Calculated properties

Within r2SCAN+rVV10, CrSiTe3 (R-3) is found to have a layer electron affinity of 4.43 eV, a layer net moment of 3 μB per formula unit, a layer thickness between outermost nuclei of 3.46 Å, a layer strain when freed of -0.3 %, a layer spacing in the crystal of 6.95 Å and a shortest contact between layers of 4.14 Å.
A fluorine-site vacancy in BaSb2F12 (P-1) (site 2i at 0.46 0.78 0.09) was studied in r2SCAN+rVV10 with HSE06 band edges (remark: further charges may be stable), where its emission width at 300 K (hole capture at charge 0) equals 0.90 eV.
Within DFT-HSE06, the (010) facet of NaAuO2 (Cmcm) (terminated by Na over 2 O, from the bulk band edges) is found to have an ionization energy of 4.29 eV.
Within PBE0, the silver-hydrogen pair (Ag_{Zn}–H_{i}) in wurtzite ZnO (P63mc) is found to have a binding energy (positive if they attract) (Ag_Zn(0) + H_i(+1) → Ag_Zn–H_i(+1)) of 0.63 eV and a binding energy (positive if they attract) (Ag_Zn(-1) + H_i(+1) → Ag_Zn–H_i(0)) of 1.19 eV.
V on Mg's site in Mg4Te3S (Pmn21) (site 2a at 0 0.83 0.45, in the growth that favours it most) was studied in r2SCAN+rVV10 with HSE06 band edges, where its formation energy with Fermi level in mid gap equals 1.18 eV.
An isolated La solute atom in MAX-phase Ta2GaC was studied in DFT-r2SCAN (remark: it replaces Ta), where its heat of solution at saturation equals 3.95 eV and its change of volume equals 15.5 Å³ per solute atom.
Within DFT-r2SCAN, the (01-12) facet of ternary skutterudite Rh2Ge3Se3 (R-3) (terminated by a half layer of Rh4Ge2Se2 over 2 Se) is found to have an empty surface states below conduction bottom of 0.45 eV and a tensile surface stress averaged over directions of 0.1 N/m.
Selenium on the chlorine site in C14H14Cl2N4Zn (P21) (site 2a at 0.39 0.02 0.13) was studied in r2SCAN+rVV10 with HSE06 band edges, where its unpaired electrons (charge +1) equals 0.00, its unpaired electrons (charge 0) equals 1 and its unpaired electrons (charge -1) equals 0.00.
Within r2SCAN with HSE06 band edges, Cr vacancy in Sr2CrN3 (P-1) (in the growth that favours it most) is found to have a formation energy with Fermi level in mid gap of 3.59 eV.
The (01-1) facet of Ba3SrMo4O16 (P1) (terminated by BaSr over 2 O, from the bulk band edges) was studied in DFT-HSE06, where its electron affinity equals 1.42 eV.
The (100) surface of HfCoSi (Pnma) (ending in Co over Si) was studied in DFT-r2SCAN, where its work function equals 4.90 eV.
Within DFT-HSE06, the (01-18) surface of CdZnTe2 (R3m) (ending in Te over CdZnTe, from the bulk band edges) is found to have an electron affinity of 3.97 eV.
The (101) facet of LaMgPtGe2 (I-4m2) (terminated by a half layer of La over Mg) was studied in DFT-r2SCAN, where its work function equals 2.58 eV.
Within DFT-HSE06, Ga on Hf's site next to Mg on Hf's site in HfZrO4 (Pc) (an ordered alloy) (remark: the host may rearrange around Ga_Hf–Mg_Hf(-1)) is found to have a transition level above valence band (-1/-3) of 1.47 eV and a transition level below conduction band (-1/-3) of 4.12 eV.
Within DFT-HSE06, the (11-21) facet of CaBi2O6 (P-31m) (terminated by a half layer of Bi over O, from the bulk band edges) is found to have an ionization energy of 7.69 eV.
Within PBE0, C on O's site next to F on O's site in monoclinic HfO2 (P21/c) is found to have a binding energy (positive if they attract) (C_O(+3) + F_O(+1) → C_O–F_O(+4)) of -0.53 eV, a binding energy (positive if they attract) (C_O(+1) + F_O(+1) → C_O–F_O(+2)) of 0.04 eV and a binding energy (positive if they attract) (C_O(-2) + F_O(+1) → C_O–F_O(-1)) of 0.75 eV.